formula  space group  system  method  remark  result
H₂HgSnO₄  Pmc2₁  -  DFT-r2SCAN  -  ΔEf -1.14 eV atom⁻¹
NiPtAu2  P-6m2  on the lattice of PdPtAu2  DFT (LDA)  -  magnetic moment per atom 0.08 μB per atom
ordered Mg₀.₅Zn₀.₅Se  P3m1  +2.4% (0001) biaxial strain  DFT-PBE  without LO-TO splitting  highest phonon wavenumber at q = 0 (without LO–TO splitting) 270 cm^-1
ordered Ge₀.₅Si₀.₅O₂  Pmn2₁  +1.6% (001) biaxial strain  DFT-PBEsol  -  first-shell Ge bond distance (max.) 1.943 angstrom; out-of-plane strain normal to (001) -1.559 %
ordered Ca₀.₅Sr₀.₅TiO₃  P4mm  -  DFT-PBE  -  ρ 4.354 g/cc; average distance from each atom to its closest neighbor 2.031 angstrom; unit cell dimension a 3.893 angstrom; mean bond length between the Ca site and its 12 nearest neighbours 2.775 angstrom
Pb₂CGe  R3m  -  DFT-PBEsol  -  mean atomic volume 24.6 A^3/atom
ordered Na₂S₀.₅Se₀.₅  P4/mmm  ε_biax = +2% in the (001) plane, all other strains zero  DFT-PBEsol  without LO-TO splitting  highest phonon wavenumber at q = 0 (without LO–TO splitting) 236 cm^-1
ordered GaP₀.₂₅As₀.₇₅  Amm2  +3% (001) biaxial strain  PET-OMat-S (machine-learned potential)  -  strain-induced change in total energy 12.86 meV/atom; mean in-plane stress (negative in compression) 2.860 GPa